Simulation summary

(100)-oriented AlMoHf surface (space group Amm2) by PET-MAD -> adsorption energy of intact CH4 from a machine-learned potential, with geometries optimized by the same potential -0.38 eV
Ta5Pd2 (space group I4/mmm), (001) surface by PET-MAD -> adsorption energy of intact CH4 from a machine-learned potential, with geometries optimized by the same potential -0.63 eV
(100)-oriented skutterudite NiSb3 surface by PET-MAD -> adsorption energy of intact CH4 from a machine-learned potential, with geometries optimized by the same potential -0.21 eV
(111)-oriented L12-ordered Pt3Co surface by PET-MAD -> adsorption energy of intact CH4 from a machine-learned potential, with geometries optimized by the same potential -0.14 eV
(10-11)-oriented Pd2Y3 surface (space group R-3) by PET-MAD -> adsorption energy of intact CH4 from a machine-learned potential, with geometries optimized by the same potential -0.31 eV
GaCr4S8 (space group F-43m), (100) surface by PET-MAD -> adsorption energy of intact CH4 from a machine-learned potential, with geometries optimized by the same potential -0.18 eV